First-principles data

When Li2MgW2O8 in P-1, no. 2 is calculated with r2SCAN shifted to the HSE06 gap, the 589 nm refractive index for polarization 26° off the c-axis is 2.04, the refractive index at 589 nm in a direction 19° from the a axis is 2.13 and the index of refraction at 55° to the b-axis for a wavelength of 589 nm is 2.16.

We ran r2SCAN+rVV10 shifted to the HSE06 gap on EuYAgTe3 in Cmcm, no. 63 and found that its refractive index n along [100] at λ = 589 nm is 2.94, its RI at 589 nm (along b) is 3.05 and its refractive index for 589 nm light polarised parallel to the c-axis is 3.00.

When Sn2SiS4 in P21/c, no. 14 is calculated with r2SCAN+rVV10 shifted to the HSE06 gap, the RI at 589 nm (along b) is 2.83, the index of refraction at 589 nm almost perpendicular to the ab-plane is 2.91 and the refractive index at 589 nm in a direction 5° from the a axis is 3.04.

We ran r2SCAN+U shifted to the HSE06 gap on CrUF6 in C2/m and found that its refractive index for 589 nm light polarised parallel to the c-axis is 1.54, its RI at 589 nm (along b) is 1.54 and its index of refraction for 589 nm light polarized perpendicular to the bc-plane is 2.83.

We ran r2SCAN+U shifted to the HSE06 gap on Fe2CrO5 in Cmcm, no. 63 and found that its refractive index n along [100] at λ = 589 nm is 2.52, its RI at 589 nm (along b) is 2.61 and its refractive index for 589 nm light polarised parallel to the c-axis is 2.86.

When Rb2OsBr5Cl in I4mm, no. 107 is calculated with r2SCAN+rVV10 shifted to the HSE06 gap, the ordinary index n_o at 589 nm (E ⊥ c) is 2.15 and the refractive index for 589 nm light polarised parallel to the c-axis is 2.32.

When RbICl6 in C2/c, no. 15 is calculated with r2SCAN+rVV10 shifted to the HSE06 gap, the RI at 589 nm (along b) is 2.47, the 589 nm refractive index for polarization 30° off the c-axis is 2.50 and the refractive index at 589 nm in a direction 41° from the a axis is 2.54.

When K2NiO2 in I4/mmm, no. 139 is calculated with r2SCAN+U shifted to the HSE06 gap, the ordinary index n_o at 589 nm (E ⊥ c) is 1.65 and the refractive index for 589 nm light polarised parallel to the c-axis is 2.00.

We ran r2SCAN+rVV10 shifted to the HSE06 gap on Cs2PbSn2S4 in C2/m, no. 12 and found that its n(589 nm, E ⊥ ab) is 2.65, its refractive index n along [100] at λ = 589 nm is 2.77 and its RI at 589 nm (along b) is 3.88.

We ran r2SCAN+rVV10 shifted to the HSE06 gap on KNa3Au2Bi2 in Pm, no. 6 and found that its RI at 589 nm (along b) is 2.87, its refractive index at 589 nm in a direction 41° from the a axis is 4.00 and its 589 nm refractive index for polarization 28° off the c-axis is 3.64.

We ran r2SCAN+rVV10 shifted to the HSE06 gap on Hg3HfS2Cl6 in P21/c, no. 14 and found that its refractive index at 589 nm nearly normal to the bc plane is 2.11, its 589 nm refractive index for polarization 8° off the c-axis is 2.23 and its RI at 589 nm (along b) is 2.25.

We ran r2SCAN+rVV10 shifted to the HSE06 gap on Rb2NaBP2 in C2/m, no. 12 and found that its RI at 589 nm (along b) is 2.05, its index of refraction at 589 nm almost perpendicular to the ab-plane is 2.52 and its refractive index at 589 nm in a direction 4° from the a axis is 2.65.

We ran r2SCAN shifted to the HSE06 gap on LiBiGe2O6 in C2/c, no. 15 and found that its refractive index at 589 nm nearly normal to the bc plane is 1.93, its RI at 589 nm (along b) is 1.96 and its 589 nm refractive index for polarization 9° off the c-axis is 1.98.

When TlMgScCl6 in P-31c is calculated with r2SCAN+rVV10 shifted to the HSE06 gap, the ordinary index n_o at 589 nm (E ⊥ c) is 1.82 and the refractive index for 589 nm light polarised parallel to the c-axis is 1.84.

We ran r2SCAN shifted to the HSE06 gap on Ra3Rh2H12 in P-3m1, no. 164 and found that its ordinary index n_o at 589 nm (E ⊥ c) is 2.06 and its refractive index for 589 nm light polarised parallel to the c-axis is 2.05.

When Cu2AuPS4 in I-42m is calculated with r2SCAN shifted to the HSE06 gap, the ordinary index n_o at 589 nm (E ⊥ c) is 3.44 and the refractive index for 589 nm light polarised parallel to the c-axis is 3.30.

When ordered In0.75Al0.25N in Cm, no. 8 is calculated with r2SCAN shifted to the HSE06 gap, the RI at 589 nm (along b) is 2.49, the 589 nm refractive index for polarization 4° off the c-axis is 2.58 and the refractive index at 589 nm nearly normal to the bc plane is 2.65.

When Cd2GeSe4 in I-42m, no. 121 is calculated with r2SCAN+rVV10 shifted to the HSE06 gap, the ordinary index n_o at 589 nm (E ⊥ c) is 2.77 and the refractive index for 589 nm light polarised parallel to the c-axis is 2.69.

When Mg3(OH)2F4 in Pnnm, no. 58 is calculated with r2SCAN shifted to the HSE06 gap, the refractive index n along [100] at λ = 589 nm is 1.45, the RI at 589 nm (along b) is 1.44 and the refractive index for 589 nm light polarised parallel to the c-axis is 1.44.

When C12H11CdN9O3 in C2 is calculated with r2SCAN+rVV10 shifted to the HSE06 gap, the 589 nm refractive index for polarization 47° off the c-axis is 1.59, the RI at 589 nm (along b) is 1.70 and the refractive index at 589 nm in a direction 32° from the a axis is 1.98.

When La2FeN3 in C2/c, no. 15 is calculated with r2SCAN shifted to the HSE06 gap, the RI at 589 nm (along b) is 3.92, the 589 nm refractive index for polarization 41° off the c-axis is 4.00 and the refractive index at 589 nm in a direction 38° from the a axis is 4.13.

We ran r2SCAN+rVV10 shifted to the HSE06 gap on BaTeS3 in Pnma and found that its refractive index n along [100] at λ = 589 nm is 2.60, its RI at 589 nm (along b) is 2.85 and its refractive index for 589 nm light polarised parallel to the c-axis is 2.79.

We ran r2SCAN shifted to the HSE06 gap on La5Nb2O12 in C2/m and found that its refractive index for 589 nm light polarised parallel to the c-axis is 1.90, its RI at 589 nm (along b) is 2.07 and its index of refraction for 589 nm light polarized perpendicular to the bc-plane is 2.17.

We ran r2SCAN+rVV10 shifted to the HSE06 gap on C11H16O8 in P21 and found that its RI at 589 nm (along b) is 1.56, its refractive index at 589 nm in a direction 33° from the a axis is 1.60 and its 589 nm refractive index for polarization 40° off the c-axis is 1.72.

We ran r2SCAN shifted to the HSE06 gap on KSrScSi2O7 in P21/c, no. 14 and found that its index of refraction at 589 nm almost perpendicular to the ab-plane is 1.70, its RI at 589 nm (along b) is 1.72 and its refractive index at 589 nm in a direction 5° from the a axis is 1.74.

We ran r2SCAN+rVV10 shifted to the HSE06 gap on KAgMgCl4 in P21/m, no. 11 and found that its RI at 589 nm (along b) is 1.70, its refractive index at 589 nm in a direction 51° from the a axis is 1.71 and its 589 nm refractive index for polarization 36° off the c-axis is 1.74.

We ran r2SCAN+rVV10 shifted to the HSE06 gap on 2H-SnS2 and found that its ordinary index n_o at 589 nm (E ⊥ c) is 2.87 and its refractive index for 589 nm light polarised parallel to the c-axis is 2.77. In the lab, SnS2 (P-3m1) shows a refractive index of 2.85 (in the basal plane) and a refractive index of 2.16 (along c).

We ran r2SCAN+rVV10 shifted to the HSE06 gap on Y6RhBr10 in P-1, no. 2 and found that its refractive index at 589 nm in a direction 19° from the a axis is 1.80, its 589 nm refractive index for polarization 37° off the c-axis is 2.07 and its index of refraction at 52° to the b-axis for a wavelength of 589 nm is 2.29.

When Na2In2SiS6 in Cc is calculated with r2SCAN shifted to the HSE06 gap, the RI at 589 nm (along b) is 2.14, the index of refraction for 589 nm light polarized perpendicular to the bc-plane is 2.18 and the refractive index for 589 nm light polarised parallel to the c-axis is 2.20.

We ran r2SCAN shifted to the HSE06 gap on LiNb3O8 in Cmcm, no. 63 and found that its refractive index n along [100] at λ = 589 nm is 2.01, its RI at 589 nm (along b) is 2.02 and its refractive index for 589 nm light polarised parallel to the c-axis is 2.11.

When PbBeF4 in I41/amd, no. 141 is calculated with r2SCAN shifted to the HSE06 gap, the ordinary index n_o at 589 nm (E ⊥ c) is 1.60 and the refractive index for 589 nm light polarised parallel to the c-axis is 1.63. As measured, PbBeF4 (phase not stated) has a refractive index of 1.612 (at 589 nm, least principal value).

When Cs2Pr2ThTe6 in C2/m, no. 12 is calculated with r2SCAN+rVV10 shifted to the HSE06 gap, the n(589 nm, E ⊥ ab) is 2.55, the RI at 589 nm (along b) is 2.94 and the refractive index n along [100] at λ = 589 nm is 2.94.